{"compound": "Mn2Co5SiB2", "space_group": "P4/mbm", "method": "r2SCAN", "volumetric mass density [g/cm3]": 7.66, "signed distance to the hull of all other phases (positive above) [meV atom⁻¹]": 15, "cohesive energy [eV atom⁻¹]": 5.04, "DOS at the Fermi level [per eV per atom]": 0.41}
{"compound": "cubic CaY2O4", "space_group": "Fd-3m", "method": "Boltzmann equation in r2SCAN", "relative coherence contribution to the lattice thermal conductivity at 300 K (BTE, r2SCAN) [%]": 2.72, "ratio of maximum to minimum directional lattice thermal conductivity at 300 K from the Boltzmann transport equation with the r2SCAN functional": 1.00, "lattice contribution to the thermal conductivity along the least conducting axis at 300 K, calculated by solving the BTE with the r²SCAN functional [W/m·K]": 16.72, "⟨Γ/ω⟩ (phonon BTE, r2SCAN, 300 K) [%]": 1.29, "κ_l,avg at T = 300 K (r²SCAN) [W/m·K]": 16.7}
{"compound": "LiAcBi", "space_group": "P-6m2", "method": "r2SCAN+rVV10", "bulk modulus B [GPa]": 47}
{"compound": "BiAlO3", "space_group": "Pcca", "system": "temperature: 300", "method": "HSE06", "κ_L along c at 300 K (HSE06, phonon BTE) [W/m·K]": 2.66}
{"compound": "rhombohedral ordered ZnTe0.25S0.75", "space_group": "R3m", "system": "(11-20) face", "method": "r2SCAN", "valence band maximum below the vacuum level [eV]": 5.39}
{"compound": "tetragonal HgAl2Te4", "space_group": "I-4", "system": "bands: hse06, direction: fastest, kelvin: 300, field: 100, length: 50, height: 0.45", "method": "ensemble Monte Carlo (on r2SCAN's valleys corrected by HSE06, with an input set by hand)", "remark": "with an input chosen by hand", "μ_e along the field (Monte Carlo) [cm² V⁻¹ s⁻¹]": 290}
{"compound": "orthorhombic ordered In0.5Al0.5O", "space_group": "Pna2_1", "method": "r2SCAN+rVV10", "G-modulus [GPa]": 35, "Young's modulus (Y) [GPa]": 89}
{"compound": "GeV3O9", "space_group": "P4/ncc", "method": "r2SCAN+U, with HSE06's ε∞", "low-frequency dielectric constant": 7.4}